## reduced-density amorphous InGaZnO<sub>4</sub> (ρ = 4.75 g cm⁻³), O atom (bonded to 2 In and 1 Ga; 3.64 Å from the defect) at an O vacancy holding two H (charge +2; as one H on metal and a hydroxyl; the missing O was bonded to 1 Ga and 2 Zn; nearest metals Ga at 1.8 Å, Zn at 2.5 Å, Zn at 2.8 Å, In at 3.1 Å and Ga at 3.7 Å)
LAK on r²SCAN geometries results
remark: such values missed their lab check; a learned potential made the glass; the sign means little, as η is near 1
nuclear quadrupole coupling constant C_Q of ¹⁷O: -3.34 MHz